Relaxed structures from a DFT study of Mg on Si's site at the Si core of the basal 30° Shockley partial in SiC (P63mc)

They can include metastable forms and reference structures, such as a clean host or a free molecule. Learned potentials proposed many of the starting structures, and made any amorphous part.

The defect in the dipole's cell (C448MgSi447, charge -2), relaxed in r2SCAN:
896
Lattice="19.1785 -20.1684 -0.681 18.2296 20.1684 0.7312 0 0 12.3107" pbc="T T T"
Si 11.869 0.265 0.046
Si 20.813 -2.2 0.129
Si 26.192 -2.149 0.143
C 15.394 -0.33 0.086
C 17.273 -17.957 0.197
Si 20.834 -17.334 0.198
C 20.892 -5.354 0.236
Si 19.105 -4.729 0.225
C 19.044 -2.834 0.156
C 24.392 -2.794 0.19
Si 15.49 -2.219 0.192
C 15.554 -15.433 0.291
C 20.888 -15.443 0.251
Si 19.112 -14.81 0.263
C 19.141 -12.914 0.292
C 24.502 -12.928 0.312
Si 15.585 -12.289 0.328
Si 20.925 -12.29 0.291
C 15.593 -10.403 0.326
C 20.931 -10.399 0.3
Si 17.369 -9.772 0.301
Si 22.714 -9.761 0.319
C 17.361 -7.879 0.282
C 22.703 -7.862 0.31
Si 15.583 -7.261 0.297
Si 20.919 -7.243 0.278
C 15.56 -5.376 0.27
C 26.271 -5.31 0.347
Si 13.782 -4.756 0.311
Si 24.473 -4.687 0.268
C 13.74 -2.863 0.275
Si 10.25 -2.318 0.337
C 13.807 -12.899 0.369
C 10.257 -10.39 0.43
C 26.288 -10.405 0.379
Si 12.037 -9.775 0.378
Si 28.071 -9.76 0.444
C 12.033 -7.892 0.357
Si 10.254 -7.287 0.418
Si 26.283 -7.205 0.383
C 10.25 -5.414 0.422
C 28.065 -7.856 0.469
Si 8.48 -4.786 0.496
C 8.488 -2.907 0.536
C 31.688 -5.365 0.595
Si 29.914 -4.66 0.557
Si 8.668 0.248 0.592
C 3.225 -2.845 0.668
Si 5 -2.222 0.652
Si 31.764 -2.205 0.724
C 5.076 -0.328 0.75
C 30.071 -2.856 0.771
Si 3.326 0.312 0.779
Si 35.42 0.317 0.843
C 31.893 -0.292 0.858
Si 30.146 0.369 0.915
C 3.427 2.202 0.875
Si 7.051 2.788 0.938
C 8.848 2.114 0.989
Si 33.736 2.841 0.968
C 7.091 4.684 0.995
Si 5.303 5.339 0.964
Si 7.112 7.864 1.037
C 30.22 2.278 1.057
Si 10.698 5.299 1.121
Si 32.017 5.376 1.077
C 10.69 7.21 1.121
Si 28.485 2.973 1.155
C 28.492 4.837 1.173
Si 26.711 5.42 1.244
C 26.708 7.301 1.235
Si 12.473 7.856 1.204
Si 28.489 7.903 1.176
C 12.466 9.752 1.214
Si 24.927 10.398 1.229
C 24.93 12.28 1.224
Si 12.474 12.928 1.244
C 24.995 2.255 1.321
C 12.498 4.683 1.258
C 23.18 4.754 1.324
Si 16.078 5.349 1.327
Si 21.406 5.371 1.343
C 16.053 7.244 1.283
C 21.384 7.264 1.31
Si 17.829 7.876 1.304
Si 23.154 7.896 1.286
C 17.82 9.763 1.293
C 23.15 9.777 1.268
Si 14.25 10.391 1.261
Si 19.597 10.398 1.293
C 14.259 12.285 1.282
C 19.607 12.291 1.301
Si 17.829 12.916 1.309
Si 23.16 12.907 1.271
C 17.859 14.803 1.341
C 23.177 14.791 1.302
Si 16.083 15.439 1.341
Si 21.412 15.43 1.338
Si 25.084 0.347 1.43
C 14.34 2.189 1.422
C 19.704 2.216 1.428
Si 12.525 2.787 1.353
Si 17.919 2.836 1.426
Si 23.226 2.861 1.374
C 17.865 4.725 1.358
C 16.144 17.334 1.405
Si 17.924 17.962 1.42
C 23.339 -0.293 1.525
Si 19.808 0.319 1.533
C 18.008 19.859 1.5
C 18.056 -0.322 1.573
Si 14.452 0.298 1.599
C 19.934 -17.959 1.724
Si 18.165 -17.331 1.744
C 16.389 -2.846 1.73
C 21.712 -2.822 1.695
Si 18.147 -2.211 1.683
Si 23.489 -2.18 1.685
C 12.662 -0.352 1.693
C 18.217 -15.439 1.797
Si 16.445 -14.807 1.829
Si 21.792 -14.816 1.798
C 21.819 -12.917 1.828
Si 18.251 -12.291 1.836
Si 23.606 -12.293 1.848
C 18.26 -10.402 1.839
Si 20.039 -9.768 1.835
C 14.694 -7.88 1.846
C 20.028 -7.873 1.819
Si 18.248 -7.253 1.813
C 18.222 -5.365 1.776
C 23.574 -5.336 1.81
Si 16.441 -4.739 1.79
Si 21.781 -4.716 1.769
C 27.215 -2.723 1.786
Si 12.827 -2.234 1.806
C 16.472 -12.912 1.858
Si 12.925 -12.276 1.919
C 12.928 -10.396 1.909
C 23.609 -10.399 1.864
Si 14.703 -9.772 1.868
Si 25.394 -9.758 1.908
C 25.384 -7.852 1.912
Si 12.914 -7.267 1.883
Si 23.598 -7.227 1.853
C 12.893 -5.379 1.866
Si 11.114 -4.759 1.944
Si 27.196 -4.649 1.88
Si 9.365 -9.776 1.977
C 9.363 -7.899 1.963
Si 7.59 -7.278 2.023
Si 28.963 -7.215 2.027
C 7.599 -5.401 2.046
C 28.972 -5.327 2.046
C 11.067 -2.832 1.951
Si 5.84 -4.751 2.106
Si 7.666 -2.259 2.118
Si 29.098 -2.163 2.137
Si 32.584 -4.711 2.157
C 5.879 -2.857 2.164
Si 2.35 -2.209 2.218
C 7.828 -0.368 2.196
C 32.684 -2.82 2.256
Si 34.45 -2.201 2.283
C 2.424 -0.314 2.296
Si 0.668 0.317 2.32
Si 6.026 0.287 2.278
C 34.533 -0.303 2.377
Si 32.764 0.327 2.41
Si 27.641 0.548 2.35
C 6.127 2.174 2.445
Si 4.344 2.819 2.43
C 29.282 -0.28 2.468
C 32.852 2.224 2.509
C 4.395 4.712 2.487
Si 9.781 2.728 2.619
Si 31.098 2.873 2.581
C 9.792 4.645 2.624
C 31.132 4.765 2.628
Si 8.001 5.311 2.558
C 8.008 7.22 2.582
Si 9.793 7.853 2.649
C 27.62 2.373 2.719
Si 29.373 5.419 2.702
C 29.378 7.3 2.709
C 9.787 9.754 2.675
Si 11.569 10.398 2.743
Si 25.855 2.914 2.829
C 25.827 4.793 2.802
Si 13.396 5.33 2.798
Si 24.056 5.394 2.846
C 13.376 7.23 2.759
C 24.043 7.282 2.822
Si 15.155 7.867 2.81
Si 20.494 7.883 2.847
Si 25.819 7.901 2.78
C 15.146 9.757 2.807
C 20.487 9.769 2.831
C 25.816 9.778 2.761
Si 16.926 10.395 2.829
Si 22.263 10.401 2.811
C 11.57 12.299 2.769
C 16.936 12.289 2.843
C 22.27 12.29 2.813
Si 15.153 12.919 2.83
Si 20.497 12.914 2.84
C 11.607 2.135 2.896
C 22.353 2.231 2.932
Si 15.24 2.824 2.949
C 15.191 4.713 2.867
C 20.526 4.736 2.894
Si 18.746 5.36 2.89
C 18.721 7.254 2.85
C 15.187 14.806 2.865
C 20.521 14.801 2.872
Si 18.751 15.436 2.89
C 18.803 17.329 2.949
C 26.051 -0.248 2.987
Si 22.448 0.334 3.043
C 17.036 2.206 2.974
Si 20.578 2.846 2.953
C 15.402 -0.334 3.13
C 20.695 -0.31 3.091
Si 17.149 0.31 3.087
C 19.041 -2.834 3.237
C 24.443 -2.787 3.25
Si 20.808 -2.2 3.21
C 17.275 -17.955 3.277
Si 20.836 -17.334 3.274
C 20.889 -15.443 3.328
Si 19.113 -14.811 3.34
C 15.561 -5.376 3.344
C 20.89 -5.355 3.315
Si 19.103 -4.729 3.304
Si 24.48 -4.688 3.342
C 13.74 -2.867 3.332
Si 15.489 -2.223 3.256
Si 26.248 -2.123 3.254
Si 11.792 0.255 3.294
C 15.556 -15.432 3.37
C 13.809 -12.898 3.448
C 19.142 -12.914 3.369
C 24.499 -12.926 3.389
Si 15.586 -12.288 3.405
Si 20.925 -12.29 3.368
C 15.593 -10.402 3.401
C 20.931 -10.4 3.377
Si 17.369 -9.772 3.378
Si 22.714 -9.763 3.396
C 12.033 -7.892 3.434
C 17.361 -7.88 3.357
C 22.702 -7.865 3.387
Si 15.583 -7.262 3.375
Si 20.918 -7.244 3.356
C 26.28 -5.3 3.419
Si 13.782 -4.758 3.383
C 10.257 -10.388 3.508
C 26.287 -10.407 3.456
Si 12.037 -9.775 3.454
Si 28.071 -9.765 3.523
C 28.065 -7.86 3.548
Si 10.253 -7.288 3.486
Si 26.285 -7.207 3.458
C 10.248 -5.416 3.492
Si 8.477 -4.792 3.585
Si 29.888 -4.685 3.615
C 8.475 -2.918 3.647
Si 10.229 -2.317 3.598
C 31.673 -5.346 3.672
C 3.227 -2.845 3.739
C 29.938 -2.792 3.721
Si 5.002 -2.222 3.721
Si 31.754 -2.189 3.782
C 5.086 -0.327 3.793
Si 3.33 0.311 3.836
Si 8.595 0.263 3.841
C 31.866 -0.29 3.945
Si 35.425 0.32 3.924
C 3.43 2.201 3.949
Si 30.102 0.352 4.014
Si 7.036 2.803 4.023
Si 33.74 2.843 4.048
Si 5.3 5.343 4.042
C 8.813 2.138 4.085
C 30.21 2.248 4.123
C 7.083 4.694 4.074
Si 7.112 7.862 4.115
C 10.219 -0.507 4.16
Si 28.476 2.924 4.24
Si 10.7 5.299 4.195
Si 32.021 5.378 4.157
C 10.691 7.21 4.197
C 12.503 4.687 4.329
C 28.488 4.806 4.253
Si 26.714 5.411 4.323
C 26.71 7.295 4.313
Si 12.473 7.856 4.281
Si 28.488 7.904 4.255
C 12.466 9.752 4.291
C 23.151 9.776 4.345
Si 14.248 10.394 4.338
Si 24.928 10.398 4.307
C 24.931 12.281 4.301
Si 12.469 12.932 4.322
Si 23.16 12.908 4.347
C 24.997 2.26 4.393
Si 12.538 2.797 4.425
Si 23.227 2.862 4.448
C 17.863 4.724 4.436
C 23.182 4.753 4.401
Si 16.076 5.348 4.405
Si 21.406 5.371 4.42
C 16.052 7.244 4.361
C 21.384 7.264 4.388
Si 17.828 7.876 4.382
Si 23.155 7.894 4.363
C 17.819 9.764 4.371
Si 19.597 10.398 4.371
C 14.254 12.291 4.359
C 19.607 12.291 4.379
Si 17.829 12.916 4.387
C 17.86 14.803 4.42
C 23.178 14.791 4.375
Si 16.084 15.44 4.419
Si 21.413 15.431 4.414
Si 25.118 0.361 4.495
C 14.357 2.191 4.494
C 19.701 2.215 4.506
Si 17.916 2.834 4.505
C 16.156 17.333 4.491
Si 17.932 17.963 4.503
C 23.359 -0.29 4.583
Si 19.796 0.319 4.611
C 18.011 19.859 4.581
C 12.847 -0.367 4.75
C 18.037 -0.32 4.653
Si 14.537 0.297 4.661
C 19.938 -17.96 4.801
Si 18.168 -17.332 4.823
Si 21.783 -4.717 4.843
C 16.376 -2.843 4.808
C 21.727 -2.821 4.762
Si 18.137 -2.21 4.76
Si 23.508 -2.177 4.751
C 18.219 -15.439 4.875
Si 16.447 -14.807 4.908
Si 21.789 -14.812 4.877
C 16.472 -12.911 4.936
C 21.817 -12.915 4.906
Si 18.252 -12.291 4.914
Si 23.606 -12.294 4.926
C 18.259 -10.402 4.916
C 23.609 -10.4 4.942
Si 14.707 -9.778 4.945
Si 20.038 -9.769 4.913
C 14.705 -7.893 4.924
C 20.026 -7.874 4.897
Si 18.245 -7.253 4.891
Si 23.597 -7.23 4.927
C 12.927 -5.419 4.944
C 18.217 -5.365 4.854
C 23.576 -5.337 4.881
Si 16.435 -4.738 4.868
C 27.192 -2.731 4.881
Si 12.873 -2.261 4.88
Si 12.925 -12.274 4.995
C 12.928 -10.394 4.986
Si 25.394 -9.759 4.984
C 9.366 -7.891 5.042
C 25.384 -7.852 4.986
Si 12.93 -7.287 4.961
Si 11.154 -4.838 5.018
Si 27.188 -4.656 4.968
C 11.167 -3.009 5.02
Si 9.366 -9.772 5.055
Si 7.589 -7.279 5.102
Si 28.962 -7.22 5.105
C 7.592 -5.406 5.126
C 28.971 -5.324 5.12
Si 5.83 -4.757 5.185
Si 32.58 -4.718 5.238
C 5.847 -2.87 5.244
Si 7.603 -2.252 5.2
Si 29.026 -2.146 5.224
C 32.647 -2.826 5.313
Si 2.361 -2.21 5.296
C 7.617 -0.358 5.296
Si 34.439 -2.203 5.351
C 2.444 -0.314 5.373
C 34.533 -0.306 5.449
Si 0.677 0.316 5.398
Si 5.93 0.303 5.37
C 29.164 -0.257 5.529
Si 32.771 0.325 5.483
C 6.103 2.188 5.525
Si 4.334 2.831 5.511
C 32.852 2.221 5.584
C 4.389 4.719 5.565
Si 8.003 5.311 5.635
Si 9.8 2.741 5.687
Si 31.096 2.859 5.653
C 9.797 4.652 5.701
C 31.13 4.754 5.7
C 8.009 7.219 5.659
Si 9.794 7.851 5.727
C 27.591 2.371 5.791
Si 29.373 5.417 5.772
C 13.374 7.228 5.837
C 29.379 7.298 5.783
C 9.788 9.751 5.752
C 25.817 9.779 5.838
Si 11.569 10.397 5.82
C 11.569 12.3 5.847
C 10.245 -0.516 5.9
Si 25.839 2.922 5.905
C 15.189 4.712 5.948
C 25.822 4.797 5.881
Si 13.393 5.327 5.879
Si 24.053 5.397 5.925
C 18.722 7.254 5.927
C 24.042 7.284 5.9
Si 15.154 7.867 5.888
Si 20.495 7.883 5.924
Si 25.819 7.901 5.857
C 15.144 9.758 5.883
C 20.488 9.769 5.908
Si 16.925 10.395 5.907
Si 22.264 10.401 5.888
C 16.934 12.29 5.921
C 22.271 12.291 5.89
Si 15.152 12.919 5.908
Si 20.498 12.915 5.918
C 15.183 14.807 5.941
C 20.524 14.801 5.949
C 25.945 -0.288 6.045
C 11.638 2.154 5.955
C 22.357 2.229 6.007
Si 15.236 2.823 6.03
Si 20.58 2.845 6.029
C 20.528 4.735 5.971
Si 18.747 5.36 5.967
Si 18.754 15.436 5.968
C 18.814 17.33 6.028
Si 22.457 0.332 6.11
C 17.034 2.206 6.057
C 15.393 -0.33 6.241
C 20.701 -0.312 6.16
Si 11.869 0.265 6.201
Si 17.145 0.311 6.185
Si 27.591 0.547 6.153
C 19.041 -2.835 6.307
C 24.42 -2.803 6.327
Si 15.489 -2.219 6.347
Si 20.808 -2.202 6.279
Si 26.211 -2.148 6.347
C 17.274 -17.956 6.353
Si 20.835 -17.334 6.354
C 15.555 -15.434 6.447
C 20.889 -15.443 6.406
Si 19.113 -14.81 6.419
C 19.141 -12.914 6.447
Si 20.925 -12.291 6.446
C 17.36 -7.879 6.437
Si 20.917 -7.245 6.432
C 15.56 -5.376 6.425
C 20.889 -5.356 6.388
Si 19.102 -4.729 6.379
Si 24.471 -4.698 6.421
C 13.739 -2.863 6.43
C 13.808 -12.9 6.523
C 24.501 -12.929 6.467
Si 15.586 -12.289 6.483
C 15.593 -10.403 6.481
C 20.931 -10.4 6.455
C 26.287 -10.409 6.533
Si 12.037 -9.775 6.533
Si 17.369 -9.773 6.457
Si 22.713 -9.764 6.473
C 12.033 -7.892 6.512
C 22.701 -7.866 6.463
Si 15.582 -7.261 6.453
Si 26.282 -7.212 6.536
C 26.273 -5.307 6.496
Si 13.781 -4.756 6.466
Si 10.25 -2.318 6.492
C 10.257 -10.39 6.585
Si 28.07 -9.767 6.6
C 28.063 -7.865 6.622
Si 10.253 -7.287 6.574
C 10.25 -5.414 6.577
Si 8.48 -4.786 6.652
Si 29.887 -4.692 6.695
C 8.488 -2.907 6.691
C 29.931 -2.799 6.737
Si 8.668 0.248 6.748
C 31.674 -5.349 6.752
C 3.227 -2.845 6.824
Si 5.001 -2.222 6.808
Si 31.751 -2.201 6.858
C 5.077 -0.328 6.905
Si 3.327 0.312 6.935
C 31.881 -0.3 7.004
Si 35.42 0.318 7.001
C 3.428 2.202 7.031
Si 30.137 0.333 7.091
C 8.849 2.114 7.144
Si 7.051 2.788 7.093
Si 33.738 2.841 7.126
Si 5.303 5.338 7.119
C 30.205 2.242 7.193
C 7.091 4.684 7.15
Si 32.019 5.375 7.231
Si 7.112 7.86 7.192
Si 28.48 2.96 7.313
C 28.491 4.824 7.327
Si 10.698 5.298 7.276
C 10.69 7.21 7.277
Si 28.489 7.902 7.332
C 12.498 4.683 7.413
Si 26.712 5.415 7.401
C 16.053 7.244 7.438
C 26.709 7.296 7.39
Si 12.473 7.856 7.359
Si 23.155 7.894 7.441
C 12.465 9.752 7.368
C 17.82 9.764 7.447
C 23.15 9.775 7.422
Si 14.248 10.393 7.416
Si 19.597 10.398 7.448
Si 24.927 10.397 7.385
C 14.255 12.29 7.437
C 24.93 12.28 7.38
Si 12.469 12.93 7.404
Si 23.16 12.907 7.426
C 24.995 2.25 7.474
Si 12.525 2.787 7.508
Si 23.225 2.86 7.528
C 17.865 4.725 7.513
C 23.182 4.752 7.479
Si 16.078 5.35 7.482
Si 21.406 5.37 7.499
C 21.384 7.264 7.465
Si 17.828 7.876 7.459
C 19.607 12.291 7.456
Si 17.829 12.916 7.464
C 17.859 14.803 7.495
C 23.178 14.791 7.457
Si 16.083 15.44 7.496
Si 21.413 15.43 7.494
Si 25.073 0.343 7.594
C 14.34 2.189 7.577
C 19.704 2.215 7.583
Si 17.919 2.836 7.581
C 16.152 17.333 7.557
Si 17.929 17.962 7.574
C 18.056 -0.322 7.727
C 23.332 -0.299 7.673
Si 19.807 0.318 7.687
C 18.009 19.859 7.655
C 21.705 -2.825 7.834
Si 18.147 -2.211 7.837
Si 23.478 -2.189 7.826
C 12.662 -0.352 7.849
Si 14.452 0.298 7.755
C 19.934 -17.96 7.879
Si 18.165 -17.332 7.9
C 18.222 -5.365 7.931
Si 16.44 -4.74 7.945
Si 21.777 -4.719 7.919
C 16.389 -2.847 7.885
C 18.217 -15.44 7.953
Si 16.446 -14.808 7.985
Si 21.792 -14.816 7.954
C 16.472 -12.912 8.013
C 21.818 -12.918 7.983
Si 18.252 -12.291 7.991
Si 23.606 -12.294 8.004
C 18.26 -10.402 7.994
C 23.607 -10.401 8.019
Si 14.703 -9.772 8.023
Si 20.039 -9.768 7.991
C 14.694 -7.88 8.001
C 20.028 -7.873 7.975
Si 12.914 -7.267 8.039
Si 18.248 -7.253 7.968
Si 23.596 -7.233 8.005
C 12.894 -5.38 8.022
C 23.57 -5.343 7.958
Si 27.187 -4.661 8.046
C 27.19 -2.733 7.953
Si 12.828 -2.234 7.962
Si 12.925 -12.277 8.073
C 12.928 -10.396 8.063
Si 9.365 -9.776 8.132
Si 25.392 -9.762 8.061
C 9.363 -7.899 8.118
C 25.381 -7.861 8.061
Si 11.114 -4.759 8.099
C 11.067 -2.832 8.106
Si 7.59 -7.278 8.178
Si 28.96 -7.223 8.181
C 7.6 -5.401 8.201
C 28.966 -5.339 8.188
Si 5.84 -4.751 8.262
Si 32.582 -4.717 8.322
C 5.88 -2.857 8.32
Si 7.666 -2.26 8.273
Si 29.073 -2.188 8.313
C 32.67 -2.825 8.379
Si 2.35 -2.21 8.374
Si 34.441 -2.204 8.422
C 7.829 -0.368 8.351
Si 6.026 0.287 8.434
C 2.424 -0.314 8.451
C 34.527 -0.306 8.527
Si 0.667 0.317 8.476
Si 27.634 0.528 8.519
C 29.272 -0.302 8.635
Si 32.755 0.318 8.575
C 6.127 2.174 8.6
Si 4.344 2.819 8.586
C 4.395 4.712 8.643
C 32.848 2.218 8.659
Si 31.093 2.862 8.733
Si 8.001 5.31 8.713
C 8.008 7.219 8.737
Si 9.781 2.728 8.775
C 9.792 4.644 8.78
C 31.13 4.758 8.773
Si 9.793 7.852 8.805
C 9.787 9.752 8.83
C 27.618 2.359 8.874
Si 29.372 5.415 8.857
C 13.376 7.23 8.914
C 29.378 7.297 8.862
Si 25.819 7.9 8.935
C 25.816 9.777 8.916
Si 11.569 10.396 8.898
C 11.57 12.295 8.925
Si 25.854 2.909 8.987
C 15.191 4.712 9.022
C 20.526 4.735 9.049
C 25.828 4.789 8.957
Si 13.396 5.33 8.954
Si 18.747 5.359 9.045
Si 24.057 5.393 9.002
C 18.721 7.254 9.005
C 24.043 7.281 8.978
Si 15.155 7.866 8.965
Si 20.494 7.883 9.002
C 15.146 9.756 8.96
C 20.487 9.769 8.985
Si 16.926 10.394 8.984
Si 22.263 10.401 8.966
C 16.936 12.289 8.998
C 22.27 12.29 8.967
Si 15.153 12.917 8.987
Si 20.497 12.914 8.995
C 15.186 14.804 9.018
C 20.521 14.8 9.027
Si 18.751 15.435 9.045
C 26.036 -0.261 9.138
C 11.607 2.135 9.051
C 17.037 2.205 9.13
C 22.354 2.229 9.086
Si 15.24 2.824 9.104
Si 20.579 2.845 9.107
C 18.803 17.329 9.104
C 20.694 -0.312 9.244
Si 17.15 0.31 9.242
Si 22.448 0.33 9.199
C 15.402 -0.335 9.285
C 17.272 -17.957 9.43
Si 20.836 -17.335 9.429
C 19.041 -2.834 9.39
C 24.388 -2.794 9.376
Si 15.49 -2.223 9.412
Si 20.809 -2.202 9.361
Si 26.191 -2.158 9.423
Si 11.792 0.255 9.45
C 15.555 -15.434 9.523
C 20.889 -15.443 9.483
Si 19.113 -14.811 9.495
C 19.141 -12.914 9.525
C 24.499 -12.925 9.545
Si 20.925 -12.29 9.523
C 20.931 -10.4 9.533
Si 17.369 -9.773 9.534
C 17.361 -7.879 9.513
C 22.702 -7.865 9.543
Si 15.583 -7.262 9.53
Si 20.919 -7.244 9.511
C 15.561 -5.376 9.5
C 20.891 -5.355 9.469
Si 13.783 -4.758 9.539
Si 19.103 -4.729 9.459
Si 24.472 -4.691 9.492
C 13.741 -2.867 9.487
C 13.808 -12.9 9.6
Si 15.585 -12.289 9.559
C 15.593 -10.403 9.556
C 26.287 -10.407 9.611
Si 12.037 -9.776 9.609
Si 22.714 -9.763 9.552
C 12.033 -7.892 9.589
Si 10.253 -7.288 9.642
Si 26.281 -7.216 9.608
C 10.248 -5.416 9.648
C 26.265 -5.33 9.558
C 10.257 -10.389 9.663
Si 28.071 -9.762 9.68
C 28.065 -7.859 9.704
Si 8.477 -4.792 9.741
C 30.029 -2.888 9.692
C 31.689 -5.375 9.831
Si 29.908 -4.693 9.755
C 8.476 -2.918 9.802
Si 10.229 -2.317 9.753
C 3.225 -2.845 9.895
Si 5.001 -2.222 9.876
Si 31.725 -2.213 9.923
C 5.086 -0.327 9.949
Si 3.33 0.311 9.992
Si 8.595 0.263 9.997
C 31.86 -0.302 10.099
Si 35.421 0.317 10.078
C 3.43 2.201 10.105
Si 30.091 0.343 10.211
C 8.813 2.138 10.241
Si 7.037 2.803 10.178
Si 33.736 2.84 10.202
C 7.083 4.694 10.23
Si 5.3 5.343 10.198
C 10.219 -0.507 10.315
C 30.215 2.258 10.264
Si 32.018 5.374 10.307
Si 7.111 7.862 10.27
Si 28.478 2.919 10.4
C 28.486 4.806 10.406
Si 10.7 5.299 10.351
C 10.691 7.21 10.353
Si 12.473 7.855 10.437
Si 28.488 7.904 10.409
C 12.466 9.751 10.447
C 24.996 2.262 10.55
C 12.503 4.687 10.484
Si 26.714 5.412 10.479
C 16.052 7.243 10.516
C 21.384 7.264 10.543
C 26.709 7.296 10.467
Si 17.828 7.875 10.537
Si 23.154 7.895 10.518
C 17.82 9.763 10.525
C 23.15 9.777 10.499
Si 14.25 10.389 10.494
Si 19.597 10.398 10.526
Si 24.927 10.398 10.461
C 14.26 12.281 10.515
C 19.607 12.291 10.534
C 24.931 12.281 10.456
Si 12.477 12.922 10.482
Si 17.829 12.915 10.542
Si 23.16 12.908 10.502
C 23.177 14.791 10.53
C 14.357 2.191 10.649
Si 12.538 2.797 10.58
Si 23.227 2.861 10.603
C 17.864 4.724 10.592
C 23.18 4.754 10.556
Si 16.077 5.348 10.56
Si 21.406 5.371 10.575
C 17.859 14.803 10.574
Si 16.083 15.438 10.574
Si 21.412 15.431 10.569
C 16.145 17.332 10.637
C 23.358 -0.29 10.738
Si 25.12 0.362 10.654
C 19.702 2.214 10.662
Si 17.917 2.834 10.66
Si 17.924 17.962 10.654
C 18.008 19.858 10.734
C 18.038 -0.32 10.808
Si 14.537 0.297 10.817
Si 19.798 0.317 10.767
C 21.717 -2.82 10.918
Si 18.141 -2.21 10.916
Si 23.497 -2.181 10.905
C 12.847 -0.367 10.905
C 19.936 -17.961 10.956
Si 18.166 -17.333 10.977
C 18.217 -15.44 11.03
Si 21.789 -14.812 11.032
Si 18.246 -7.253 11.046
C 18.219 -5.364 11.01
C 23.577 -5.335 11.038
Si 16.436 -4.738 11.024
Si 21.784 -4.715 10.999
C 16.379 -2.843 10.964
C 26.97 -2.807 10.97
Si 12.873 -2.261 11.036
Si 16.445 -14.808 11.062
C 16.471 -12.911 11.091
C 21.817 -12.915 11.061
Si 12.925 -12.276 11.15
Si 18.251 -12.291 11.069
Si 23.606 -12.293 11.082
C 12.929 -10.395 11.141
C 18.259 -10.402 11.072
C 23.609 -10.399 11.098
Si 14.707 -9.778 11.101
Si 20.038 -9.768 11.069
Si 25.394 -9.757 11.141
C 14.705 -7.893 11.079
C 20.028 -7.872 11.053
C 25.385 -7.853 11.143
Si 12.931 -7.287 11.116
Si 23.6 -7.227 11.084
C 12.927 -5.419 11.099
Si 27.153 -4.639 11.104
Si 9.366 -9.772 11.21
C 9.366 -7.891 11.197
Si 11.154 -4.838 11.173
C 11.167 -3.009 11.175
Si 7.589 -7.279 11.258
Si 28.962 -7.196 11.262
C 7.592 -5.406 11.281
C 28.968 -5.301 11.275
Si 5.83 -4.757 11.34
Si 32.582 -4.724 11.393
C 5.846 -2.87 11.4
Si 7.603 -2.251 11.355
Mg 28.979 -2.182 11.386
C 32.647 -2.833 11.465
Si 2.357 -2.21 11.451
Si 34.428 -2.207 11.502
C 7.616 -0.358 11.451
C 2.442 -0.314 11.528
Si 5.93 0.303 11.525
C 34.533 -0.308 11.603
Si 0.675 0.316 11.552
Si 32.766 0.317 11.638
C 29.196 -0.103 11.735
C 6.102 2.188 11.681
C 32.851 2.22 11.737
Si 4.333 2.831 11.666
C 4.389 4.72 11.721
Si 9.8 2.741 11.842
Si 31.094 2.864 11.806
Si 8.003 5.312 11.79
C 8.008 7.22 11.815
C 9.797 4.652 11.856
C 31.13 4.761 11.853
Si 29.372 5.419 11.925
C 29.378 7.3 11.937
Si 9.793 7.852 11.883
C 9.787 9.752 11.908
C 27.579 2.399 11.953
C 25.816 4.808 12.037
Si 13.393 5.327 12.035
C 13.374 7.227 11.993
Si 15.154 7.865 12.043
Si 25.818 7.902 12.012
C 15.146 9.754 12.039
C 25.816 9.78 11.993
Si 11.567 10.399 11.976
Si 22.263 10.402 12.043
C 11.568 12.298 12.003
C 22.271 12.291 12.045
C 10.245 -0.516 12.055
C 11.638 2.154 12.11
Si 25.836 2.933 12.062
C 15.189 4.712 12.103
C 20.528 4.735 12.126
Si 18.747 5.359 12.122
Si 24.05 5.401 12.08
C 18.722 7.254 12.083
C 24.04 7.288 12.055
Si 20.495 7.883 12.079
C 20.488 9.77 12.063
Si 16.926 10.394 12.062
C 16.937 12.288 12.076
Si 15.154 12.916 12.064
Si 20.497 12.915 12.073
C 15.189 14.803 12.097
C 20.523 14.801 12.104
Si 18.752 15.436 12.123
C 25.952 -0.275 12.198
C 17.034 2.206 12.212
C 22.358 2.23 12.163
Si 15.236 2.823 12.185
Si 20.581 2.845 12.185
C 18.806 17.33 12.182
C 20.704 -0.311 12.318
Si 17.146 0.311 12.34
Si 22.461 0.331 12.267
Si 27.613 0.565 12.304
